DFT results

At the harmonic transition-state theory on rev-vdW-DF2 level, the loss of one H atom from adsorbed Ir(CH2CHCH2)(CO)3 to the Ir(111) surface, leaving Ir(CH2CCH2)(CO)3* and H* (remark: this method missed its lab check on barriers; a bond is so stretched that an adsorbate may be little more than its pieces; a ligand is bound by another atom than usual; the barrier may be far too high, as the path may not begin at the reactant's lowest pose; it probably has a faster way to split) shows a log10 of the forward rate constant in s⁻¹ at 200 °C of 10.2, a log10 of the forward rate constant in s⁻¹ at 300 °C of 10.7 and a log10 of the forward rate constant in s⁻¹ at 400 °C of 11.2.